DFT results

An ordered monolayer of the thiol C18H38S (R-SH → RS* + ½ H2, R = octadecyl) on clean Ir(111) single-crystal surface (molecular coverage 5.24 nm⁻², 1 per periodic cell) was studied in rev-vdW-DF2, where its no. of gauche bonds in tails equals 0 per cell, its average number of bonds to the surface equals 3 per molecule and its mean molecule–substrate sulfur–iridium bond distance equals 2.54 Å.